Computed values

## Y₂Ru₂GeSi [No. 99], at 4 GPa
r2SCAN results
lowest optical phonon at the zone centre (negative if imaginary): 132.8 cm⁻¹

## TiPtCu [No. 129]
MACE-MPA-0 (machine-learned potential) results
lowest optical phonon at the zone centre (negative if imaginary): 86.32 cm⁻¹

## half-Heusler TaCoSn
LDA results
lowest optical phonon at the zone centre (negative if imaginary): 189.5 cm⁻¹

## Nb₂ReZn [No. 123]
HSE06 results
lowest optical phonon at the zone centre (negative if imaginary): 142.4 cm⁻¹

## Nb₂V₃Ni [No. 166]
HSE06 results
lowest optical phonon at the zone centre (negative if imaginary): 132.2 cm⁻¹

## Ag₂CdPbTe₄ [No. 121]
r2SCAN results
lowest optical phonon at the zone centre (negative if imaginary): 27.56 cm⁻¹

## GaPSe₄ [No. 112]
optB88-vdW results
lowest optical phonon at the zone centre (negative if imaginary): 41.81 cm⁻¹

## TeO₃ [No. 58]
HSE06+D3(BJ) results
lowest optical phonon at the zone centre (negative if imaginary): 80.65 cm⁻¹